DFT results

formula  case  theory  remark  result
amorphous InGaZnO4 (cooled at 270 K/ps)  Ga atom (bonded to 4 O; 3.60 Å from the defect) at interstitial H (charge +1; as a hydroxyl; nearest metals Ga at 2.4 Å, In at 2.6 Å, In at 2.8 Å, Zn at 2.9 Å and Ga at 3.1 Å)  r2SCAN meta-GGA  not checked against measurements; a learned potential made the glass; without the cell's charged background, about 0.2 eV higher per unit of positive charge; with the core hole its sign may differ  initial-state Ga 1s core-level shift (CLS) from the mean Ga binding energy in the defect-free film -0.03 eV; Ga 1s binding energy shift in the initial-state approximation, relative to the same atom without the defect 0.06 eV
InF3(01-12)  reaction In(acac)* + F* + Sn(acac)2(g) → In(acac)2* + SnF(acac)(g) at a top In atom (originally bonded to 6 F), 1.17 nm² cell  rev-vdW-DF2//r2SCAN+rVV10  not checked against measurements; a state may be metastable; crowded by its periodic images  ΔE_rxn for the ligand-uptake step -0.13 eV
gas-phase SO2I2 fragmenting into SOI2 and atomic oxygen  -  B2GP-PLYP-D3(BJ)//ωB97X-D3(BJ)  not checked against measurements  bond dissociation energy D_0 3.90 eV
elementary step Rh(CO)* + * → Rh* + CO* on Rh(211)  -  r2SCAN+rVV10//rev-vdW-DF2  this method puts whole depositions too far uphill; the slab's lower magnetic state isn't used  ΔE_rxn (species adsorbed separately) -0.03 eV